Computed values

At the r²SCAN+rVV10 level, MnAg2GeTe4 (space group I-42m) shows a rms displacement along one axis at 0 K (Ag) of 0.055 Å, a rms displacement along one axis at 0 K (Mn) of 0.055 Å, a rms displacement along one axis at 0 K (Ge) of 0.045 Å and a rms displacement along one axis at 0 K (Te) of 0.044 Å.